Computed values

## ScTi2Co3 [P4/mmm], Ir substituting for Co (13-fold site), 1 in 12
r²SCAN results
lattice constant a: 3.037 Å
lattice constant c: 9.249 Å
mean dopant–neighbour distance over the 13 closest atoms: 2.813 Å
relative variation of the volume per atom: 1.146 %

## orthorhombic nickel trialuminide [Pmmm, #47], neutral Ni on the Al site (next to 10 Al and 2 Ni), 32-atom cell, Ni-rich
LDA results
remark: doubtful: it includes the strain energy of another functional's geometry
defect formation energy: -1.50 eV